Simulation summary

We ran revPBE+D3 on TiOBr (space group Pmmn, orthorhombic) and found that its magnetic moment per atom is 0.00 μB per atom.